At the r²SCAN level, diffusion of the F interstitial or interstitialcy along the Σ3 (111)[1-10] symmetric tilt grain boundary in rock-salt TiN (remark: not checked against measurements) shows a segregation energy relative to the same defect in bulk TiN (negative = favourable) of -2.20 eV.